First-principles data

A Zn atom (bonded to 4 O at 1.91 to 2.09 Å) in low-density amorphous InGaZnO4 (4.75 g/cm³) (pristine structure from quench run 7) was studied in LAK on r2SCAN geometries (remark: such values missed their lab check; a learned potential made the glass; the sign means little, as η is near 1), where its quadrupole coupling C_Q of ⁶⁷Zn equals 24.7 MHz.